Calculations on Li2WO4 [P212121] with r2SCAN yield an enthalpy of formation of -2.4 eV atom⁻¹. In the lab, Li2WO4 (trigonal, R-3) shows a formation enthalpy of -1604 kJ/mol.
With r2SCAN, we obtain for TlHgTaF6 [F-43m] a ρ_calc of 5.36 g/cm3, a decomposition energy ΔEd (compound minus competing phases) of 57 meV/atom and an E_coh of 4.55 eV atom⁻¹.